Calculated properties

We ran PBEsol ΔSCF on r2SCAN+rVV10 geometries on a Cl atom (in Cl3Si; bonded to Si; one of 3 alike) of reacted SiCl4 (split into Cl3Si (on O) and Cl (with no bond to the surface)) on amorphous Ta2O5 with 4.7 OH groups/nm² (coverage 0.79 per nm²) (remark: not checked against measurements; one small patch, and a learned potential made the glass; the surface is metastable, as it has a lower form; other products may be lower) and found that its EB(Cl 2p3/2) − EB(Cl 2p3/2, Cl bonded to Si in SiCl4 gas) is -2.46 eV.

We ran r2SCAN+rVV10//rev-vdW-DF2 on the formation of SiCl3* and H* from SiHCl3* on the Co/Si-terminated CoSi(100) slab with CH2CHCH2 preadsorbed at a surface density of 3.4 nm⁻² (1.17 nm² cell) (remark: the same calculation in rev-vdW-DF2 missed its lab check on clean surfaces' barriers; the layer rearranges into a higher form than its reference, and a lower one may exist; the slab's lower magnetic state isn't used; the clean surface's value is doubtful) and found that its change in transition-state energy from the clean surface, with both energies relative to the gas is 0.35 eV.